Relaxed structures from a DFT study of these cases:
- bulk wurtzite ZnO; stress-free
- bulk rock-salt VN; stress-free
- a shorted capacitor of wurtzite ZnO (0001) between V-ended VN(111) electrodes; 8 cation planes thick, rock-salt VN strained to fit the film, single domain

They can include metastable forms, forms that only their symmetry keeps from distorting, and reference structures, such as a clean host or a free molecule. Many lattices were held, and may come from another functional. Learned potentials proposed many of the starting structures, and made any amorphous part.

A periodic stack of film and electrode (16 N, 24 O, 20 V and 24 Zn atoms), relaxed in r2SCAN+rVV10 with its third lattice vector free:
84
Lattice="0 5.5898 0 -4.8409 2.7949 0 -2.8563 -2.7749 33.3317" pbc="T T T"
Zn -1.622 2.3 0.114
Zn -2.871 5.786 0.158
O -4.52 2.562 1.691
O -1.196 2.555 1.977
O -2.855 5.263 1.994
Zn -4.452 6.333 2.547
Zn -1.211 0.651 2.568
Zn -2.909 3.392 2.553
O -1.245 0.654 4.511
O -2.888 3.435 4.503
O -4.478 6.274 4.496
Zn -1.25 2.528 5.142
Zn -2.875 5.311 5.136
Zn -4.488 2.522 5.206
O -4.491 2.527 7.148
O -1.257 2.529 7.103
O -2.877 5.323 7.097
Zn -1.273 0.668 7.769
Zn -2.866 3.465 7.762
Zn -4.486 6.245 7.776
O -1.269 0.669 9.727
O -2.878 3.468 9.717
O -4.487 6.255 9.734
Zn -4.49 2.537 10.372
Zn -1.272 2.535 10.373
Zn -2.874 5.32 10.391
O -4.475 2.543 12.331
O -1.273 2.545 12.326
O -2.857 5.32 12.352
Zn -1.242 0.688 12.981
Zn -2.872 3.459 13.03
Zn -4.489 6.26 12.952
O -4.487 0.658 14.896
O -6.06 3.528 14.931
O -2.882 3.462 15.003
Zn -2.852 -0.229 15.594
Zn -4.502 2.531 15.688
Zn -6.078 5.361 15.74
Zn -3.765 0.923 17.646
Zn -6.21 2.063 17.603
Zn -6.218 4.89 18.285
O -6.335 1.918 19.549
O -3.935 0.556 19.583
O -3.901 3.327 19.57
V -3.126 -0.86 20.707
V -5.51 3.35 20.711
V -5.51 0.567 20.784
V -3.144 1.955 20.778
N -6.357 1.972 21.927
N -3.939 0.558 22.037
N -3.923 3.368 21.967
N -6.353 4.747 21.952
V -2.285 0.465 23.287
V -4.858 2.14 23.266
V -2.368 3.549 23.274
V -4.774 4.636 23.278
N -5.588 0.604 24.371
N -3.17 2.014 24.355
N -3.237 -0.767 24.569
N -5.652 3.436 24.616
V -4.103 0.798 25.657
V -6.408 1.911 25.738
V -6.532 4.988 25.685
V -3.982 3.289 25.751
N -2.437 0.656 26.847
N -4.85 -0.737 26.85
N -2.465 -2.106 27.056
N -4.885 2.066 27.065
V -3.324 -0.613 28.117
V -5.755 3.606 28.145
V -5.648 0.553 28.177
V -3.187 1.985 28.164
N -4.084 0.693 29.499
N -6.507 2.102 29.487
N -4.089 3.507 29.48
N -6.51 4.894 29.578
V -3.264 -0.7 30.748
V -5.699 0.733 30.747
V -3.304 2.117 30.725
V -5.681 3.462 30.731
O -4.063 0.719 31.98
O -6.511 2.068 31.983
O -4.042 3.473 31.982
Zn -6.984 5.175 33.064
